First-principles data

Compound & System & Theory & Remark & Result \\
\hline
Si substituting for Rh at the Σ3 (111)[1-10] symmetric tilt grain boundary in CsCl-type RhAl & one solute atom per 0.61 nm² & r2SCAN & not checked against measurements; the fracture surfaces are metastable & solute-induced change in the work of separation per solute atom in the Rice-Wang model, lowest-energy site on either fracture surface (negative = embrittling) -1.31 eV; ΔW$_{sep}$ per unit area with the solute on its preferred fracture surface, at the most stable site -0.34 J m⁻²; E(solute at its most stable site on either fracture surface) − E(solute substituted in bulk RhAl) -3.58 eV \\
second TS of aqueous Al–N bond scission by the HF/H$_{3}$O⁺ pair in Al(OH)$_{2}$(H$_{2}$O)-NHAl(OH)$_{2}$(H$_{2}$O) (a molecular model of AlN) & 3 further explicit waters, etchant at 1 mol/L, its parts already together, a path on which the metal first binds the new group; at this point: Al-N breaks and H transfer & B3LYP-D4/C-PCM & - & length of the Al–N bond to the leaving group 2.890 Å; abs(ν$_{imag}$) 182 cm-1 \\
gas-phase reaction GaMe3(thf) → GaMe3 + THF & thf: tetrahydrofuran & a collision-limit estimate on CCSD(T)//PBE0-D3(BJ) & not checked against measurements & log10 of the upper-bound first-order rate constant (s⁻¹) in the high-pressure limit at 200 °C 11.2; log10 of the upper-bound first-order rate constant (s⁻¹) in the high-pressure limit at 300 °C 12.4 \\
gaseous HfCl(NH2)3⁺ & doublet, cation of: triamidochlorohafnium & ωB97X-D3(BJ) & - & zero point energy (ZPE) 2.056 eV \\
Pca2₁ ZrO$_{2}$ with 6.25% Sc on cation sites, compensated by vacancies on 1.56% of O sites & lattice-matched to the polar phase's (111) plane under 0% biaxial strain, own minimum-energy orientation, cation disorder from a single Zr$_{30}$Sc$_{2}$O$_{63}$ SQS & LDA & not checked against measurements & energy above the polar Pca2_1 film -0.3 meV per formula unit \\
amorphous InGaZnO4 (cooled at 270 K/ps) & O atom (bonded to 2 Ga and 1 Zn; 2.28 Å from the defect) at an O vacancy holding one H (charge -1; as H on metal; the missing O was bonded to 2 In, 1 Ga and 1 Zn; nearest metals In at 1.9 Å, Ga at 1.9 Å, Zn at 2.0 Å, In at 2.7 Å and Ga at 3.6 Å) & HSE06 on r2SCAN geometries & such values missed their lab check; a learned potential made the glass; it may ionize in a larger cell; metals trap two of the electrons, and in HSE06 such forms are almost never as stable as charge +1; the sign means little, as η is near 1 & ¹⁷O quadrupole coupling constant (C_Q) 4.85 MHz \\
amorphous In-Ga-Zn-O (In:Ga:Zn = 10:1:1) & - & TASK & a learned potential made the glass; not checked against measurements & mean m$_{n}$* 0.251 m₀ \\
elementary step Ni(NO)* + * → Ni* + NO* on Ni(111) & - & optB88-vdW//rev-vdW-DF2 & this method puts whole depositions too far uphill; a ligand is bound by another atom than usual & reaction energy E$_{rxn}$, non-interacting separate adsorbates -0.02 eV \\